Calculated properties

Within r2SCAN+D4, dipotassium polonide (Fm-3m) (remark: doubtful) is found to have a harmonic mean of the directional hole effective masses of 2.279 m₀.

Silicon-site vanadium in pyrite-type SiN$_{2}$ (1-in-16 replacement) was studied in HSE (remark: doubtful: it includes the strain energy of another functional's geometry), where its substitution energy E$_{sub}$ equals 1.95 eV.

Within vdW-DF3-opt1, As1 Mg1 Ni5 P1 (C2/c) is found to have a calculated E$_{g}$ of 0.00 eV.

Within HISS, a (001)-oriented Nb1 Pd6 Pt2 surface (C2/m) (slab thickness = 17.7 Å) (remark: doubtful: it includes the strain energy of another functional's geometry) is found to have a γ$_{surf}$ of 1.47 J m⁻².